## CaInZn in Pnma, Cd_{In}, sublattice concentration 1/8
r²SCAN+D3(BJ) results
substitution energy: 0.4 eV

## MgHg2Se3 in Imm2
WC results
calculated band gap: 0.0 eV

## GaO5SrW in C2/c, Nb_{W}, sublattice concentration 1/4
v2-sregTM results
density of states within about 0.4 eV of the Fermi level: 0.298 states/eV per atom

## Cd2HfO6Sn in R3, Bi_{Sn}, sublattice concentration 1/4
r²SCAN+rVV10 results
largest spin moment on one atom: 0.148 μB

## DyNi2Si2 (100) in I4/mmm, film thickness 3.9 Å
PBEsol results
mean distance to the nearest neighbour: 2.338 Å
distance between the film's outermost nuclei: 2.363 Å
shortest distance between two atoms: 2.247 Å

## Ti2VGe2 in P4/mbm, (100) surface, 6.5 Å film
r2SCAN results
surface energy: 2.2 J/m²

## Au2CoPdSn4 (010) in C2/m, film thickness 4.1 Å
PBEsol results
work function: 4.5 eV

## W3Ag in Immm, (010) surface, 4.4 Å film
optB88-vdW results
remark: doubtful
density of states within about 0.2 eV of the Fermi level: 0.885 states/eV per atom

## SrCa2Zn2 in I4/mmm
PET-OMAD-S (machine-learned potential) results
energy of formation: -0.1 eV per atom

## BTa in Cmcm
LDA results
density of states within about 0.2 eV of the Fermi level: 0.225 states/eV per atom

## Cu3Au-type Ir3Nb (311), film thickness 4.7 Å
PBEsol results
work function: 4.9 eV

## CuNi2GeO6 in R3, neutral Ni vacancy (site 1 of 2), 40-atom cell
r2SCAN results
mean outward shift of the defect site's first shell of neighbours: 0.136 Å
largest shift of a host atom: 0.191 Å

## AsB2Mo5 in I4/mcm
HSE06 results
volume: 13 Å³ per atom

## CNb2 in P-3m1
optB88-vdW results
density of states within about 0.2 eV of the Fermi level: 0.485 states/eV per atom

## Al2Mo3W3 in R32
HSE06 results
density of states within about 0.2 eV of the Fermi level: 0.368 states/eV per atom

## Au2CaSrZn2 (11-20) in P-3m1, film thickness 6.8 Å
PET-MAD-S 1.6 (machine-learned potential) results
surface energy: 0.9 J/m²

## BiMnO4 in Cmmm, Mg_{Mn}, sublattice concentration 1/4
HSE06 results
remark: doubtful: it includes the strain energy of another functional's geometry
substitution energy: -1.6 eV

## K2LaN4Re in I-4
r2SCAN results
lattice constant a: 6.190 Å
lattice constant c: 8.394 Å
density: 4.744 g/cm³
mean distance to the nearest neighbour: 2.154 Å
shortest distance between two atoms: 1.818 Å

## As2HfSb2Zr3 in P3m1, neutral V_{Zr} (site 3 of 3), supercell of 32 atoms
r²SCAN+SOC results
density of states within about 0.4 eV of the Fermi level: 0.417 states/eV per atom

## Cd2O4Sn in Pbam, Mo_{Sn}, sublattice concentration 1/4
PBEsol results
remark: doubtful: the moment doesn't fit the electron count, so bands are partly filled on this k-mesh
net spin moment of the cell: 1.407 μB
largest spin moment on one atom: 0.734 μB

## B2Ta3 in P4/mbm, P_{B}, sublattice concentration 1/12
MACE-MPA-0 (machine-learned potential) results
substitution energy: 0.3 eV

## orthorhombic perovskite LaO3Y (100), film thickness 6.0 Å
HISS results
ionization potential: 6.5 eV

## WV2O6 in P42/mnm, (100) surface, 4.6 Å film
HSE06 results
remark: doubtful: it includes the strain energy of another functional's geometry
surface energy: 1.0 J/m²

## Al4NiPt4Ru3 in Cm, Au_{Pt} (next to 3 Al and 5 Ru), sublattice concentration 1/12
LDA results
remark: doubtful: it includes the strain energy of another functional's geometry
substitution energy: 0.9 eV